Calculated properties

[r2SCAN+rVV10] rock-salt PbSe in Fm-3m, Zn on Pb's site: Bader charge on Zn for defect charge state q = 0 = 0.84 e
[r2SCAN meta-GGA] amorphous ternary oxide containing indium and zinc in a mole ratio of 1 to 1, metal with a share of the trapped electrons at an O vacancy (charge 0) (remark: such values missed their lab check; a learned potential made the glass; some sites may ionize in a larger cell; some sites include a lasting rearrangement of the glass): ⁶⁷Zn QCC magnitude (C_Q), avg. of 10 sites where the metal is Zn = 26.3 MHz, smallest absolute ⁶⁷Zn quadrupole coupling constant C_Q among 10 sites occupied by Zn = 5.2 MHz, unsigned ⁶⁷Zn QCC (C_Q), max. over 10 Zn sites = 55.0 MHz, variability (1 SD) in the magnitude of the ⁶⁷Zn QCC (C_Q) across 10 Zn-occupied sites = 16.0 MHz